{"formula": "Th2S3-type Ti2O3", "sg": "Pnma", "expt.": "Ti2O3 (α-Al2O3 type (trigonal), R-3c): Debye temperature = 691.7 K (single crystal, 296 K, from elastic constants, from Hill average moduli, ultrasonic pulse); Ti2O3 (α-Al2O3 type, R-3c): longitudinal speed of sound = 8.523 km/s (300 K, Hill average of single-crystal constants, ultrasonic pulse), transverse speed of sound = 4.529 km/s (300 K, Hill average of single-crystal constants, ultrasonic pulse)", "xc": "r2SCAN+U", "K/G": 1.52, "longitudinal acoustic velocity [km/s]": 8.72, "transverse wave speed cT [km/s]": 5.16, "average sound velocity [km/s]": 5.71, "Debye temperature θD [K]": 811, "minimum lattice thermal conductivity [W/m-K]": 2.4}
{"formula": "AgAlSi2O6", "sg": "C2/c, monoclinic", "xc": "r2SCAN meta-GGA", "K/G": 2.63, "longitudinal acoustic velocity [km/s]": 4.79, "transverse wave speed cT [km/s]": 2.41, "average sound velocity [km/s]": 2.70, "Debye temperature θD [K]": 341, "minimum lattice thermal conductivity [W/m-K]": 0.96}
{"formula": "Fe10O11", "sg": "P-1, triclinic", "xc": "r2SCAN+U", "K/G": 2.52, "longitudinal acoustic velocity [km/s]": 6.71, "transverse wave speed cT [km/s]": 3.42, "average sound velocity [km/s]": 3.83, "Debye temperature θD [K]": 522, "minimum lattice thermal conductivity [W/m-K]": 1.6}
{"formula": "V6PdPt", "sg": "Pm-3, cubic", "xc": "r2SCAN meta-GGA", "remark": "metallic, and in good metals electrons carry most of the heat", "K/G": 1.93, "longitudinal acoustic velocity [km/s]": 6.02, "transverse wave speed cT [km/s]": 3.33, "average sound velocity [km/s]": 3.71, "Debye temperature θD [K]": 461, "minimum lattice thermal conductivity [W/m-K]": 1.2}
{"formula": "CaLa2Mg5", "sg": "I4/mmm, tetragonal", "xc": "r2SCAN meta-GGA", "remark": "metallic, and in good metals electrons carry most of the heat", "K/G": 2.31, "longitudinal acoustic velocity [km/s]": 4.00, "transverse wave speed cT [km/s]": 2.10, "average sound velocity [km/s]": 2.35, "Debye temperature θD [K]": 228, "minimum lattice thermal conductivity [W/m-K]": 0.48}
{"formula": "CaZnPb", "sg": "P63/mmc, hexagonal", "xc": "r2SCAN meta-GGA", "remark": "metallic, and in good metals electrons carry most of the heat", "K/G": 1.48, "longitudinal acoustic velocity [km/s]": 3.42, "transverse wave speed cT [km/s]": 2.04, "average sound velocity [km/s]": 2.26, "Debye temperature θD [K]": 227, "minimum lattice thermal conductivity [W/m-K]": 0.47}
{"formula": "YAg3Al2", "sg": "Cmmm, orthorhombic", "xc": "r2SCAN meta-GGA", "remark": "metallic, and in good metals electrons carry most of the heat", "K/G": 1.90, "longitudinal acoustic velocity [km/s]": 4.98, "transverse wave speed cT [km/s]": 2.77, "average sound velocity [km/s]": 3.08, "Debye temperature θD [K]": 344, "minimum lattice thermal conductivity [W/m-K]": 0.82}
{"formula": "Ti4AuAlN2", "sg": "P-6m2, hexagonal", "xc": "r2SCAN meta-GGA", "remark": "metallic, and in good metals electrons carry most of the heat", "K/G": 1.67, "longitudinal acoustic velocity [km/s]": 6.76, "transverse wave speed cT [km/s]": 3.90, "average sound velocity [km/s]": 4.33, "Debye temperature θD [K]": 546, "minimum lattice thermal conductivity [W/m-K]": 1.5}
{"formula": "V4Co5As5", "sg": "I-4, tetragonal", "xc": "r2SCAN meta-GGA", "K/G": 2.03, "longitudinal acoustic velocity [km/s]": 6.35, "transverse wave speed cT [km/s]": 3.46, "average sound velocity [km/s]": 3.86, "Debye temperature θD [K]": 473, "minimum lattice thermal conductivity [W/m-K]": 1.3}
{"formula": "YMn2Ge2", "sg": "I4/mmm, tetragonal", "xc": "r2SCAN meta-GGA", "remark": "metallic, and in good metals electrons carry most of the heat", "K/G": 1.65, "longitudinal acoustic velocity [km/s]": 4.93, "transverse wave speed cT [km/s]": 2.85, "average sound velocity [km/s]": 3.17, "Debye temperature θD [K]": 359, "minimum lattice thermal conductivity [W/m-K]": 0.86}
{"formula": "Hg3(SeO4)(TeO3)2", "sg": "P21, monoclinic", "xc": "r2SCAN+rVV10", "K/G": 3.76, "longitudinal acoustic velocity [km/s]": 3.36, "transverse wave speed cT [km/s]": 1.49, "average sound velocity [km/s]": 1.68, "Debye temperature θD [K]": 203, "minimum lattice thermal conductivity [W/m-K]": 0.58}
{"formula": "BaSrCu4Si2", "sg": "P-6m2, hexagonal", "xc": "r2SCAN meta-GGA", "remark": "metallic, and in good metals electrons carry most of the heat", "K/G": 2.22, "longitudinal acoustic velocity [km/s]": 4.45, "transverse wave speed cT [km/s]": 2.36, "average sound velocity [km/s]": 2.64, "Debye temperature θD [K]": 287, "minimum lattice thermal conductivity [W/m-K]": 0.68}